formula; case; method; remark; reactant complex energy with respect to the isolated molecule and the empty glass [eV]
hydrogenated amorphous silicon carbide (SiC:H) with 42% H (modelled as Si40C44H60); reaction Si-CH3 + HCl → Si-Cl + CH4 of one molecule with one Si-CH3 bond, at one 1.89 Å bond picked as typical, with the attacked Si bonded to 4 C, and the leaving C to 3 H and 1 Si at angles of 111°, 111° and 112° to the bond; r2SCAN on r2SCAN+rVV10 geometries; "not checked against measurements; the glass is a bond-switching model"; 1.00
amorphous ZrSiO4; reaction Zr-O + H2O → Zr-OH + H-O of one molecule with one Zr-O bond, at one 1.99 Å bond picked as typical, with the attacked Zr bonded to 8 O, and the leaving O to 1 Si and 1 Zr at an angle of 160° to the bond; PBE0-D3(BJ) on r2SCAN+rVV10 geometries; "not checked against measurements; a learned potential made the glass; other bonds change too; the search is unsure in glasses with a metal"; -0.97
amorphous SiBCN with 8% H (modelled as Si28B24N54C8H10); reaction Si-N + NH3 → Si-NH2 + H-N of one molecule with one Si-N bond, at one 1.71 Å bond picked for a low transition state, with the attacked Si bonded to 2 N and 1 C, and the leaving N to 3 Si at angles of 112° and 114° to the bond; rev-vdW-DF2 on r2SCAN+rVV10 geometries; "not checked against measurements; the glass is a bond-switching model; this glass's gap and easiest reactions may be those of defects"; -1.70
amorphous Hf2Si2O5N2; reaction Hf-N + NH3 → Hf-NH2 + H-N of one molecule with one Hf-N bond, at one 2.38 Å bond picked as typical, with the attacked Hf bonded to 4 O and 2 N, and the leaving N to 2 Si and 2 Hf at angles of 94°, 96° and 141° to the bond; PBE0-D3(BJ) on r2SCAN+rVV10 geometries; "not checked against measurements; a learned potential made the glass; the search is unsure in glasses with a metal"; -0.03
PSG with a 1:8 P:Si atomic ratio (modeled as Si32P4O74); reaction Si-O + HBr → Si-Br + H-O of one molecule with one Si-O bond, at one 1.63 Å bond picked for a low transition state, with the attacked Si bonded to 4 O, and the leaving O to 2 Si at an angle of 127° to the bond; PBE0-D3(BJ) on r2SCAN+rVV10 geometries; "not checked against measurements; the glass is a bond-switching model"; -0.35
amorphous phase of SiO2; reaction Si-O + HCl → Si-Cl + H-O of one molecule with one Si-O bond, at one 1.62 Å bond picked as typical, with the attacked Si bonded to 4 O, and the leaving O to 2 Si at an angle of 142° to the bond; r2SCAN on r2SCAN+rVV10 geometries; "not checked against measurements; a learned potential made the glass"; -0.10
non-crystalline SiCN hydrogenated to 39 at.% H (cell formula Si36N22C28H54); reaction Si-N + H2 → Si-H + H-N of one molecule with one Si-N bond, at one 1.79 Å bond picked for a low transition state, with the attacked Si bonded to 1 N and 3 C, and the leaving N to 3 Si at angles of 106° and 115° to the bond; rev-vdW-DF2 on r2SCAN+rVV10 geometries; "not checked against measurements; the glass is a bond-switching model"; -0.13
fluorinated silicate glass (SiOF) containing 7 at.% F (Si36F8O68 cell); reaction Si-O + HCl → Si-Cl + H-O of one molecule with one Si-O bond, at one 1.63 Å bond picked for a low transition state, with the attacked Si bonded to 4 O, and the leaving O to 2 Si at an angle of 132° to the bond; PBE0-D3(BJ) on r2SCAN+rVV10 geometries; "not checked against measurements; the glass is a bond-switching model"; -0.45
organosilicate glass (SiCOH) with one methyl group to each Si (modelled as Si22C22O33H66); reaction Si-O + HF → Si-F + H-O of one molecule with one Si-O bond, at one 1.62 Å bond picked as typical, with the attacked Si bonded to 3 O and 1 C, and the leaving O to 2 Si at an angle of 150° to the bond; rev-vdW-DF2 on r2SCAN+rVV10 geometries; "not checked against measurements; the glass is a bond-switching model"; -0.46
amorphous phase of As2Se3; reaction As-As + H2O → As-OH + H-As of one molecule with one As-As bond, at one 2.55 Å bond picked as typical, with the attacked As bonded to 2 Se and 1 As, and the leaving As to 2 Se and 1 As at angles of 101° and 103° to the bond; rev-vdW-DF2 on r2SCAN+rVV10 geometries; "not checked against measurements; a learned potential made the glass"; -0.61
non-crystalline SiOCN with 11 atom % H (represented by Si40O40N18C10H14); reaction Si-O + H2 → Si-H + H-O of one molecule with one Si-O bond, at one 1.67 Å bond picked for a low transition state, with the attacked Si bonded to 3 O and 1 C, and the leaving O to 2 Si at an angle of 158° to the bond; PBE0-D3(BJ) on r2SCAN+rVV10 geometries; "not checked against measurements; the glass is a bond-switching model"; -0.17
hydrogenated silicon-rich silicon nitride (SRN, a-SiN:H, H atomic fraction 13%) represented by Si52N56H16; reaction Si-N + HF → Si-F + H-N of one molecule with one Si-N bond, at one 1.75 Å bond picked as typical, with the attacked Si bonded to 4 N, and the leaving N to 3 Si at angles of 118° and 127° to the bond; r2SCAN on r2SCAN+rVV10 geometries; "not checked against measurements; the glass is a bond-switching model"; -0.47
low-k organosilicate glass (SiCOH) with a 2:3 CH3:Si ratio (Si27C18O45H54 supercell); reaction Si-O + H2O → Si-OH + H-O of one molecule with one Si-O bond, at one 1.61 Å bond picked for a low transition state, with the attacked Si bonded to 4 O, and the leaving O to 2 Si at an angle of 133° to the bond; PBE0-D3(BJ) on r2SCAN+rVV10 geometries; "not checked against measurements; the glass is a bond-switching model"; -0.11
amorphous Al2O3; reaction Al-O + H2O → Al-OH + H-O of one molecule with one Al-O bond, at one 1.72 Å bond picked for a low transition state, with the attacked Al bonded to 4 O, and the leaving O to 3 Al at angles of 127° and 148° to the bond; PBE0-D3(BJ) on r2SCAN+rVV10 geometries; "not checked against measurements; a learned potential made the glass; other bonds change too; the search is unsure in glasses with a metal; includes a lasting rearrangement of the glass"; -0.85
amorphous phase of SrTiO3; reaction Ti-O + H2O → Ti-OH + H-O of one molecule with one Ti-O bond, at one 1.83 Å bond picked as typical, with the attacked Ti bonded to 5 O, and the leaving O to 2 Ti and 2 Sr at angles of 90°, 94° and 129° to the bond; r2SCAN on r2SCAN+rVV10 geometries; "not checked against measurements; a learned potential made the glass; other bonds change too; the search is unsure in glasses with a metal"; 0.01
non-crystalline SiCN hydrogenated to 21 at.% H (cell formula Si46N32C26H28); reaction Si-N + H2O → Si-OH + H-N of one molecule with one Si-N bond, at one 1.79 Å bond picked for a low transition state and for a low product, with the attacked Si bonded to 1 H and 3 N, and the leaving N to 3 Si at angles of 89° and 120° to the bond; PBE0-D3(BJ) on r2SCAN+rVV10 geometries; "not checked against measurements; the glass is a bond-switching model; this glass's gap and easiest reactions may be those of defects"; -0.65
hydrogenated amorphous silicon, with 10% H (modelled as H12Si108); reaction Si-H + H2 → Si-H + H2 of one molecule with one Si-H bond, at one 1.5 Å bond picked for a low transition state, with the attacked Si bonded to 1 H and 3 Si, and the leaving H to 1 Si; r2SCAN+rVV10; "not checked against measurements; a learned potential made the glass; some cells of the glass have a lower form"; 1.26
amorphous organosilica (SiCOH) with a quarter of its siloxane linkages replaced by Si-CH2-Si (represented by Si32C16O48H32); reaction Si-C + HF → Si-F + H-C of one molecule with one Si-C bond, at one 1.87 Å bond picked for a low product, with the attacked Si bonded to 2 O and 2 C, and the leaving C to 2 H and 2 Si at angles of 107°, 111° and 116° to the bond; rev-vdW-DF2 on r2SCAN+rVV10 geometries; "not checked against measurements; the glass is a bond-switching model"; -0.47
amorphous LaAlO3; reaction La-O + H2O → La-OH + H-O of one molecule with one La-O bond, at one 2.48 Å bond picked as typical, with the attacked La bonded to 8 O, and the leaving O to 4 La at angles of 94°, 98° and 147° to the bond; PBE0-D3(BJ) on r2SCAN+rVV10 geometries; "not checked against measurements; a learned potential made the glass; other bonds change too; the search is unsure in glasses with a metal"; -0.20
amorphous phase of Al2SiO5; reaction Al-O + HF → Al-F + H-O of one molecule with one Al-O bond, at one 1.75 Å bond picked as typical, with the attacked Al bonded to 4 O, and the leaving O to 3 Al at angles of 93° and 146° to the bond; r2SCAN on r2SCAN+rVV10 geometries; "not checked against measurements; a learned potential made the glass; the search is unsure in glasses with a metal"; -0.48
amorphous phase of AlN; reaction Al-N + NH3 → Al-NH2 + H-N of one molecule with one Al-N bond, at one 1.84 Å bond picked as typical, with the attacked Al bonded to 4 N, and the leaving N to 4 Al at angles of 85°, 126° and 129° to the bond; PBE0-D3(BJ) on r2SCAN+rVV10 geometries; "not checked against measurements; a learned potential made the glass; other bonds change too; the search is unsure in glasses with a metal; includes a lasting rearrangement of the glass"; 1.85
organosilicate glass (SiCOH) with CH3/Si = 1/3 (Si30C10O55H30 model); reaction Si-O + HCl → Si-Cl + H-O of one molecule with one Si-O bond, at one 1.65 Å bond picked for a low transition state, with the attacked Si bonded to 3 O and 1 C, and the leaving O to 2 Si at an angle of 122° to the bond; r2SCAN+rVV10; "not checked against measurements; the glass is a bond-switching model"; -0.40
amorphous phase of La2Si2O7; reaction La-O + H2O → La-OH + H-O of one molecule with one La-O bond, at one 2.64 Å bond picked as typical, with the attacked La bonded to 8 O, and the leaving O to 1 Si and 3 La at angles of 94°, 98° and 113° to the bond; r2SCAN+rVV10; "not checked against measurements; a learned potential made the glass; other bonds change too; the search is unsure in glasses with a metal"; -0.96
Si40O70 model of amorphous SiOₓ with x = 1.75; reaction Si-O + NH3 → Si-NH2 + H-O of one molecule with one Si-O bond, at one 1.63 Å bond picked for a low transition state, with the attacked Si bonded to 4 O, and the leaving O to 2 Si at an angle of 137° to the bond; r2SCAN+rVV10; "not checked against measurements; the glass is a bond-switching model"; -0.62